Computed values

In the lab, TiO2 (anatase, I41/amd) shows a mean surface energy of 0.7 J/m². Calculations on the anatase TiO2 (110) surface (I4_1/amd) (4.0 Å thin film) with DFT-PBE yield a surface energy σ of 1.40 J/m2.

With DFT-PBE, we obtain for the (001) surface of NaBiO2 (P21/m) (6.5 Å film) (remark: doubtful: the cells may differ in a second way, such as a distortion that only some of them made, so their differences needn't come from the stated change) a surface energy σ of -0.20 J/m2.

Calculations on the LiBiO3 (11-20) surface (R-3c) (8.2 Å thin film) with MACE-MPA-0 (machine-learned potential) yield a surface energy σ of 0.85 J/m2.

In experiments on Si3N4 (phase not stated), the mean surface energy is 1.8 J/m² (clean powder). Calculations on the beta-Si3N4 (0001) surface (7.3 Å thin film) with DFT-PBE (remark: doubtful: it includes the strain energy of another functional's geometry) yield a surface energy σ of 2.70 J/m2.

With DFT (LDA), we obtain for the InGaSbBi (11-20) surface (R3m) (6.8 Å thin film) a surface energy σ of 0.50 J/m2.

With DFT-PBEsol, we obtain for the tetragonal rutile SnO2 (001) surface (4.8 Å thin film) a surface energy σ of 2.15 J/m2.

With DFT (LDA), we obtain for the In2GaTe3 (100) surface (Immm) (4.3 Å thin film) a surface energy σ of 0.40 J/m2.

Calculations on the (010) surface of TaWMo (Fmm2) (6.8 Å film) with PET-OMAD-S (machine-learned potential) yield a surface energy σ of 3.06 J/m2.

With PET-OMat-S (machine-learned potential), we obtain for the (010) surface of Nb2TiC3 (Immm) (4.4 Å film) a surface energy σ of 1.51 J/m2.

Calculations on the (0001) surface of GaAlO3 (R-3) (4.4 Å film) with PET-OMat-S (machine-learned potential) yield a surface energy σ of 1.02 J/m2.

Calculations on the ZnSnAsSb (11-20) surface (R3m) (4.3 Å thin film) with PET-MAD-S 1.6 (machine-learned potential) yield a surface energy σ of 0.48 J/m2.

Calculations on the LiNbO3-type MgSiO3 (11-20) surface (4.9 Å thin film) with MACE-MPA-0 (machine-learned potential) yield a surface energy σ of 0.83 J/m2.

Calculations on the (11-20) surface of NaAuSe (P63/mmc) (8.8 Å film) with r²SCAN+D3(BJ) yield a surface energy σ of 0.26 J/m2.

With DFT-PBEsol, we obtain for the NiAs-type CrSb (11-20) surface (P6_3/mmc) (8.0 Å thin film) (remark: doubtful: it includes the strain energy of another functional's geometry) a surface energy σ of 1.25 J/m2.

With SevenNet-l3i5 (machine-learned potential), we obtain for the Ni9Al2Ge (0001) surface (P-3m1) (18.3 Å thin film) a surface energy σ of 1.90 J/m2.

With PET-MAD-S 1.6 (machine-learned potential), we obtain for the Tl2TiF6 (11-20) surface (P-3m1) (8.8 Å thin film) a surface energy σ of 0.26 J/m2.

Calculations on the (100) surface of AgInSe2 (P4/nmm) (7.9 Å film) with WC (remark: doubtful: it includes the strain energy of another functional's geometry) yield a surface energy σ of 0.47 J/m2.

With DFT-PBE, we obtain for the rock-salt SnAs (110) surface (8.1 Å thin film) (remark: doubtful: it includes the strain energy of another functional's geometry) a surface energy σ of 0.36 J/m2.

With DFT-PBEsol, we obtain for the (110) surface of Mn2FeNi (P4/mmm) (4.0 Å film) a surface energy σ of 2.53 J/m2.

When Al2O3 (phase not stated) is measured, the mean surface energy is 0.905 J/m² (face). Calculations on the (100) surface of theta-Al2O3 (C2/m) (17.3 Å film) with DFT-PBEsol yield a surface energy σ of 0.77 J/m2.

With PET-MAD-S 1.6 (machine-learned potential), we obtain for the (100) surface of BaRh2AsP (I4mm) (7.9 Å film) a surface energy σ of 0.97 J/m2.

With r²SCAN+D3(BJ), we obtain for the CeSn3 (111) surface (Pm-3m) (10.9 Å thin film) (remark: doubtful: it includes the strain energy of another functional's geometry) a surface energy σ of 0.83 J/m2.

Calculations on the ordered In0.5Ga0.5P (110) surface (Pmn2_1) (10.7 Å thin film) with DFT-PBE (remark: doubtful: it includes the strain energy of another functional's geometry) yield a surface energy σ of 0.81 J/m2.

With AM05, we obtain for the alpha-WSi2 (110) surface (6.8 Å thin film) (remark: doubtful: it includes the strain energy of another functional's geometry) a surface energy σ of 2.55 J/m2.